compound  symmetry  functional  G [GPa]  modulus of elasticity in tension [GPa]  measured
KAu2Cd4  No. 139  r²SCAN  17  47  -
Sr4AlTaO8  No. 65  r²SCAN  80  202  -
MgZn2O3  No. 36  r²SCAN  45  121  -
beryllium chromite (BeCr2O4)  No. 62  r2SCAN+rVV10  127  321  -
TiTa2B2  P4/mbm  r²SCAN  178  430  -
ZrSiO4  I41/amd  r²SCAN  106  276  shear modulus = 109 GPa (zircon, single crystal, 298 K, isotropic average, nonmetamict), Young's modulus = 195 GPa (zircon, ceramic, 298 K, monolithic, average of four samples, flexure load-deflection)
PdGeSb  P21/c  r2SCAN+rVV10  50  129  -
Zr2Zn3Al  No. 166  r²SCAN  75  186  -
Y5Pb4  No. 64  r²SCAN  28  73  -
CsCeZnTe3  Cmcm  r2SCAN+rVV10  12  29  -
Hf2CuAs  P21/m  r²SCAN  88  221  -
CrSiSe3  No. 148  r2SCAN+rVV10  22  56  -